DFT results

formula & system & method & remark & result \\
\hline
Al–ligand bond cleavage in Al(N(CH$_{3}$)$_{2}$)(C$_{2}$H$_{5}$)* yielding Al(C$_{2}$H$_{5}$)* + N(CH$_{3}$)$_{2}$* on the Al-terminated γ-TiAl (110) facet & - & harmonic transition-state theory on RPBE//rev-vdW-DF2 & - & log10 of the forward rate constant in s⁻¹ (200 °C) 7.1; log10 of the forward rate constant in s⁻¹ (300 °C) 8.2; log10 of the forward rate constant in s⁻¹ (400 °C) 9.0; log10 of the backward rate constant in s⁻¹ (300 °C, per site at unit coverages) 8.9 \\
zinc-blende SiGe & vacancy-boron pair ($\mathrm{Va_{Si}}$–$\mathrm{B_{Si}}$), an ordered alloy, charge -1, spin 1, about Cs symmetry, nucleus: Si with 4 Ge at 2.40 to 2.41 Å, 6.19 Å from the atom with the most spin, mean of 2 alike & DFT-HSE06 & the isotropic part lacks core polarization & principal ²⁹Si hyperfine value (smallest in size) -4.07 MHz; principal ²⁹Si hyperfine value (middle in size) -4.23 MHz; principal ²⁹Si hyperfine value (largest in size) -7.51 MHz \\
gaseous dichloro(methyl)aluminium (AlMeCl2) & C atom (bonded to 3 H and Al), gas phase, single molecule & HSE06 ΔSCF on r²SCAN+rVV10 geometries & its lab check passed, but lacked some of these elements & core-level C 1s binding energy (from the vacuum level, calibrated to one measured line) 290.42 eV; core-level C 1s binding-energy shift (relative to C bonded to 4 H in gaseous CH4) -0.42 eV \\
an extra Ir atom in organosilicate glass (SiCOH) with two methyl groups to three Si & mean over cells' lowest sites & DFT-r2SCAN & not checked against measurements; the glass is a bond-switching model & transition level above valence band (+1/0) 2.72 eV; transition level above valence band (0/-1) 3.83 eV \\
SiClI$_{2}$* dissociation into SiClI* and I* on the Si-terminated C49-TiSi$_{2}$(021) surface (a < c < b) & - & rev-vdW-DF2 & the barrier may be far too high, as the path may not begin at the reactant's lowest pose & Si-I distance in the transition state (breaking bond) 3.59 Å; magnitude of the transition state's imaginary frequency (rigid slab) 107 cm-1; net Bader charge on the adsorbate in the transition state -0.67 e; zero-point correction to the forward barrier -0.01 eV \\
one Ni atom in Cu(110) (substitutional site, top surface layer) & - & BEEF-vdW on rescaled rev-vdW-DF2 geometries & the same calculation in rev-vdW-DF2 missed its lab check on pure metals & substitution energy (Ni taken from ferromagnetic solid Ni, Cu returned to solid Cu) 0.41 eV; segregation energy (from the like site 3.7 Å deep, negative if this site is favored) 0.46 eV \\
yttrium–zirconium neutral-atom pair in isolation & energies in the center-of-mass system, classical scattering by the repulsive branch of the lowest state identified & scalar-relativistic CCSD(T) & not checked against measurements & momentum-transfer cross section (at 100 eV) 4.93 Å²; momentum-transfer cross section (at 300 eV) 3.12 Å²; momentum-transfer cross section (at 1000 eV) 1.66 Å² \\
N$_{2}$O adsorption complex on clean Ta(110) & intact molecule, surface coverage 0.81 nm^-2 & vdW-DF2 & at best metastable, as a reacted form is lower in r2SCAN+rVV10 & shortest bond from adsorbate N to surface Ta 2.11 Å \\
[IrCl5(H2O)]2− in water & singlet state, octahedral geometry & ωB97M-V/SMD//B3LYP-D4 with 12 explicit outer waters & - & total intrinsic atomic orbital charge on the outer waters -0.30 e \\
the gas-phase dissociation toluene → Ph + CH3 & - & PBE0-D3(BJ)//ωB97X-D3(BJ) & not checked against measurements & bond dissociation energy at 0 K 4.30 eV \\
AlCl3 on GaN(0001) carrying F at a 3:4 ratio to the top Ga atoms & molecularly adsorbed at 0.95 per nm² & r²SCAN+rVV10 & partly dissociated, with a bond stretched by over 18%; the slab has an unscreened polarization field; at best metastable, as a reacted form is lower in r2SCAN+rVV10; a bond of the surface opens & net Bader charge on the adsorbate 0.44 e; vacuum level shift on adsorption -0.30 eV \\
monoclinic Ga$_{2}$O$_{3}$ & carbon interstitial ($\mathrm{C_{i}}$), net magnetization 1 μB (q = +3), 0 μB (q = +2), metastable geometry for q = +2 & r²SCAN + one-dimensional multiphonon theory with HSE06 coupling & one charge is never the lowest (negative U); one vibration describes it poorly; from an extrapolated curve; near or past the s-wave limit, so it only shows fast capture; such values missed their lab check badly, and real capture can be far faster & direct multiphonon capture cross-section at 300 K (electron capture at charge +3) 7.7e-12 cm² \\